In substituting for Au in BaAuGe in P213 (1 in 8) was studied in r²SCAN, where its ΔE_sub equals 0.8 eV. Within HSE, Rh at the Ru position (RhRu) in K2NiF4-type Sr2RuO4 (1 in every 5 substituted) (remark: doubtful: the cells may be in different spin or electronic states, so their differences needn't come from the stated change) is found to have a ΔE_sub of -2.9 eV. Ba at the Cs position (BaCs) (site 2 of 2) in Cs3As2Cl9 in P-3m1 (1 in every 6 substituted) was studied in r²SCAN+D3(BJ)-ATM, where its ΔE_sub equals -0.9 eV. Nb at the Ta position (NbTa) (next to 12 Cr, 3 Hf and 1 Ta) in HfTa2Cr8Al in P3m1 (1 in every 6 substituted) was studied in GGA-PBEsol, where its ΔE_sub equals 0.2 eV. Within rev-vdW-DF2, Sn at the Bi position (SnBi) in Pt2BiSe3 in R-3m (1 in every 4 substituted) (remark: doubtful: it includes the strain energy of another functional's geometry) is found to have a ΔE_sub of -0.3 eV. As at the Se position (AsSe) in MgCd3SeTe3 in Amm2 (1 in every 4 substituted) was studied in r²SCAN+D3(BJ)+SOC (remark: doubtful: it includes the strain energy of another functional's geometry), where its ΔE_sub equals 2.0 eV. Si at the Ge position (SiGe) in perovskite ZnGeO3 in Pnma (1 in every 8 substituted) was studied in WC (remark: doubtful: it includes the strain energy of another functional's geometry), where its ΔE_sub equals -3.1 eV. Within GGA-PBEsol, Sb at the P position (SbP) in GaAl4P4As in I-4 (1 in every 16 substituted) is found to have a ΔE_sub of 1.2 eV. Within GGA-PBEsol, Fe at the vanadium position (Fe_V) in CV2 in P-3m1 (1 in every 18 substituted) is found to have a ΔE_sub of 0.9 eV. Au at the Pd position (AuPd) (site 5 of 7) in Pd13Ag3 in Amm2 (1 in every 26 substituted) was studied in SevenNet-0 (machine-learned potential), where its ΔE_sub equals -0.2 eV. Within HSE, N at the Se position (NSe) in Cu2CdSiSe4 in I-42m (1 in every 16 substituted) (remark: doubtful: it includes the strain energy of another functional's geometry) is found to have a ΔE_sub of 2.4 eV. Within PET-MAD-S 1.6 (machine-learned potential), Ge at the Al position (GeAl) (site 6 of 10) in AgAl5 in P3m1 (1 in every 40 substituted) is found to have a ΔE_sub of 0.5 eV. Sc at the Nb position (ScNb) in Nb3In in Pm-3n (1 in every 24 substituted) was studied in GGA-PBEsol, where its ΔE_sub equals -0.3 eV. Within HSE, Te at the Se position (TeSe) in Sc2Se in P-3m1 (1 in every 9 substituted) is found to have a ΔE_sub of 1.4 eV. Ga substituting for Al (6-fold site) in Y3Ag2Al7 in C2/m (1 in 21) was studied in GGA-PBEsol, where its ΔE_sub equals -0.1 eV. Se substituting for Ga in Ga2S2Te in I41md (1 in 12) was studied in r²SCAN+rVV10 (remark: doubtful: it includes the strain energy of another functional's geometry), where its ΔE_sub equals 3.6 eV. Li substituting for Ag in Ta8Ag in I4/mmm (1 in 5) was studied in r²SCAN, where its ΔE_sub equals 0.7 eV. C at the N position (CN) (site 3 of 3) in Sc3In2AlN6 in P-3m1 (1 in every 18 substituted) was studied in GGA-PBEsol, where its ΔE_sub equals 3.8 eV. Within LDA, Co substituting for Ni in Y2NiAl4Si2 in C2/m (1 in 4) (remark: doubtful: it includes the strain energy of another functional's geometry) is found to have a ΔE_sub of -0.3 eV. As at the Ge position (AsGe) (next to 3 Ge and 1 Sn) in Sn5Ge3Si4 in P3m1 (1 in every 9 substituted) was studied in GGA-PBEsol (remark: doubtful), where its ΔE_sub equals 0.2 eV. Within TM, Br at the S position (BrS) in Ti3AgS6 in P-31c (1 in every 24 substituted) (remark: doubtful: it includes the strain energy of another functional's geometry) is found to have a ΔE_sub of 0.1 eV. Te at the Zr position (TeZr) in tetragonal ZrO2 (1 in every 8 substituted) was studied in vdW-DF3-opt2 (remark: doubtful: it includes the strain energy of another functional's geometry), where its ΔE_sub equals 8.5 eV. Within r²SCAN+D3(BJ), Sn at the Sb position (SnSb) in Sr3BSbO3 in P6_3/mmc (1 in every 6 substituted) (remark: doubtful: it includes the strain energy of another functional's geometry) is found to have a ΔE_sub of 2.3 eV. Within GGA-PBEsol, Ni at the Rh position (NiRh) in RhCoCuAl3 in C2 (1 in every 4 substituted) is found to have a ΔE_sub of 0.8 eV. Within r²SCAN+D3(BJ)-ATM, I at the Te position (ITe) (site 1 of 4) in Cd10SSe5Te4 in P1 (1 in every 8 substituted) (remark: doubtful: it includes the strain energy of another functional's geometry) is found to have a ΔE_sub of 0.4 eV. Pb substituting for Ir in Sr4IrO6 in R-3c (1 in 4) was studied in GGA-PBEsol, where its ΔE_sub equals 0.3 eV. P substituting for Se in Pb4SSe2Te in Cmmm (1 in 8) was studied in HSE (remark: doubtful: it includes the strain energy of another functional's geometry), where its ΔE_sub equals 2.2 eV. P substituting for O in Fe2O3 in R-3c (1 in 24) was studied in GGA-PBEsol (remark: doubtful), where its ΔE_sub equals 4.2 eV. Within MACE-MPA-0 (machine-learned potential), Ag substituting for Au in SrAu2Ga in P63/mmc (1 in 16) is found to have a ΔE_sub of 0.5 eV. Within MS-PBEl, I at the Se position (ISe) (4-fold site) in CuSe in Cmcm (1 in every 18 substituted) (remark: doubtful: it includes the strain energy of another functional's geometry) is found to have a ΔE_sub of 0.6 eV. Ge at the Bi position (GeBi) in Ga2SbBi in P-4m2 (1 in every 8 substituted) was studied in LDA (remark: doubtful: it includes the strain energy of another functional's geometry), where its ΔE_sub equals -0.1 eV. Within r²SCAN, Sc substituting for La in La2BiO2 in I4/mmm (1 in 10) is found to have a ΔE_sub of 0.7 eV.